| Compound | Space group | Case | Theory | Remark | Result |
|---|---|---|---|---|---|
| Rh5Ni2 | I4/mmm | neutral Ni-on-Rh antisite (site 3 of 3), 35-atom cell | r2SCAN meta-GGA | - | mean radial shift ⟨Δr⟩ of the defect's first neighbours (negative if inward) -0.018 Å; maximum host-atom displacement Δr_max 0.021 Å |
| orthorhombic BiHf2Sc2As | Imma, orthorhombic | - | PET-OMAD-S (machine-learned potential) | - | K_0 91 GPa |
| SnTeS4 | - | neutral antisite Te on the S sublattice (Te_{S}) (next to 1 Sn and 2 Te) in a sheet, 36-atom cell, chemical potentials of the pure elements | GGA-PBEsol | - | ΔE_f 0.4 eV |
| tetragonal CrW2V5 | I4/mmm, tetragonal | (100) face, d_slab = 6.3 Å | r2SCAN meta-GGA | - | work function 4.9 eV |
| CaPS3 | - | neutral antisite S on the P sublattice (S_{P}) in a sheet, periodic cell with 40 atoms | r2SCAN meta-GGA | - | z_max − z_min of the atomic positions 3.349 Å; mean radial shift ⟨Δr⟩ of the defect's first neighbours (negative if inward) 0.088 Å; maximum host-atom displacement Δr_max 0.170 Å |
| tetragonal PdYAs | P4/nmm, tetragonal | P on the As site (P_{As}), 1 out of 8 | DFT-LDA | doubtful: it includes the strain energy of another functional's geometry | substitutional energy -0.2 eV |
| orthorhombic CdBeSe2 | Pna21, orthorhombic | (100) face, d_slab = 16.8 Å | GGA-PBEsol | - | theoretical bandgap energy 1.9 eV |
| tetragonal Pd2Ca4N | I4/mmm, tetragonal | (100) face, d_slab = 4.7 Å | HSE03 | - | DOS within ~0.2 eV of E_F 0.421 states/eV per atom |
| Fe13Ge3 | Pm-3m | Al substituting for Fe (site 2 of 4), 1 in 26 | r2SCAN meta-GGA | - | substitutional energy -0.2 eV |
| trigonal AlInBP3 | P3m1, trigonal | S on the P site (S_{P}) (next to 1 B), 1 out of 27 | SevenNet-l3i5 (machine-learned potential) | - | substitutional energy -0.7 eV |
| MoSi2-type Ti2Pd | I4/mmm | Al substituting for Ti, 1 in 18 | r2SCAN+SOC | - | DOS within ~0.4 eV of E_F 0.731 states/eV per atom |
| monoclinic ReTa2S5Se | Cm, monoclinic | neutral antisite S on the Se sublattice (S_{Se}), periodic cell with 36 atoms | OFR2 | - | DOS within ~0.4 eV of E_F 0.410 states/eV per atom |
| tetragonal ZnCuBa2O4 | P4/mmm, tetragonal | - | r2SCAN meta-GGA | - | lattice constant a 3.877 Å; c-axis lattice parameter 9.302 Å |
| orthorhombic BiPd2Ba5 | Fmmm, orthorhombic | neutral Ba vacancy (V_{Ba}) (14-fold site), 32-atom cell, chemical potentials of the pure elements | r2SCAN+SOC | doubtful: it includes the strain energy of another functional's geometry | ΔE_f 0.2 eV |
| Mg2Sn5 | P4/mbm | (101) surface, 7.7 Å film | PET-MAD-S 1.6 (machine-learned potential) | - | surface energy 0.6 J/m2 |
| rhombohedral Nb3ZrMg4N8 | R-3m, rhombohedral | Pb on the Nb site (Pb_{Nb}), 1 out of 6 | r2SCAN meta-GGA | - | lattice constant a 6.280 Å; c-axis lattice parameter 15.43 Å; average distance from the impurity site to the 6 nearest atoms 2.302 Å; lattice volume change on a per-atom basis 3.090 % |
| tetragonal Au4La | I4/mmm, tetragonal | (001) face, d_slab = 9.7 Å | optB86b-vdW | - | theoretical bandgap energy 0.0 eV |
| tetragonal Zn3CuHf4 | P4/mmm, tetragonal | (110) face, d_slab = 6.8 Å | r2SCAN meta-GGA | - | surface energy 1.9 J/m2 |
| tetragonal Al4CuRu | P4/mmm, tetragonal | - | DFT-LDA | doubtful: the k-mesh, or the interpolation on it, may be too coarse | DOS within ~0.2 eV of E_F 0.463 states/eV per atom |
| monoclinic Cu2Ag3Co | C2/m, monoclinic | - | PBEsol+SOC | - | theoretical bandgap energy 0.0 eV |
| monoclinic Sc6Te2Se | C2/m, monoclinic | (010) face, d_slab = 7.6 Å | GGA-PBEsol | - | surface energy 1.2 J/m2 |
| trigonal SbTe | P-3m1, trigonal | Fe on the Sb site (Fe_{Sb}) (site 2 of 3), 1 out of 24 | r2SCAN+rVV10 | doubtful: the moment doesn't fit the electron count, so bands are partly filled on this k-mesh | net spin magnetisation per cell 3.741 μ_B; maximum local spin moment 3.407 μ_B |
| orthorhombic In3Sr2 | Fdd2, orthorhombic | (100) face, d_slab = 5.6 Å | r2SCAN meta-GGA | - | work function 3.0 eV |
| B2 ZnRh | - | (110) face, d_slab = 18.9 Å | BLYP | doubtful: the k-mesh, or the interpolation on it, may be too coarse | DOS within ~0.2 eV of E_F 0.720 states/eV per atom |
| triclinic Cu2Ba3Cs2Sb2S10 | P-1, triclinic | P on the S site (P_{S}) (site 1 of 5), 1 out of 20 | HSE06 hybrid DFT | - | theoretical largest gap near E_F 1.198 eV; theoretical energy separation between the highest filled and lowest empty states 1.041 eV; net spin magnetisation per cell 1 μ_B; maximum local spin moment 0.268 μ_B |
| MoP2 | Cmc21 | (100) surface, 7.8 Å film | DFT-LDA | doubtful: it includes the strain energy of another functional's geometry | surface energy 2.7 J/m2 |
| Sr4Ag6AlGaSn8 | I-42m | - | PET-OMat-S (machine-learned potential) | - | mean atomic volume 26 Å3/atom |
| Mg3Pd3Ga2 | Cmcm | (110) surface, 7.7 Å film | HSE12s | - | DOS within ~0.2 eV of E_F 0.340 states/eV per atom |
| tetragonal Zr3Te | P4/mmm, tetragonal | - | r2SCAN meta-GGA | - | DOS within ~0.2 eV of E_F 0.744 states/eV per atom; average Fermi velocity 3.825 10⁵ m/s |
| PdPtNi2Ge2 | P21/m | - | N12 | doubtful: it includes the strain energy of another functional's geometry | E_form -0.6 eV per atom |
| YCu2Al3 | P6/mmm | Zn substituting for Al, 1 in 18 | PET-MAD-S 1.6 (machine-learned potential) | - | substitutional energy 0.1 eV |
| orthorhombic Ga2Zn3Mg | Immm, orthorhombic | Sn on the Mg site (Sn_{Mg}), 1 out of 6 | GGA-PBEsol | - | DOS within ~0.4 eV of E_F 0.300 states/eV per atom |